Simulation summary

HF-modified H-Si(110) (originally one H on each top Si, 1.6 HF/nm² added), recoil ejection of H from the surface, kick along the outward normal to the H atom, which has 1 H-Si bond to the surface and lies 0.71 Å below the highest atom, 1.25 nm² cell at 0 K
functional: r2SCAN
length of its H-Si bond to the surface (before the kick): 1.47 Å
Bader charge of the kicked H (before the kick): -0.63 e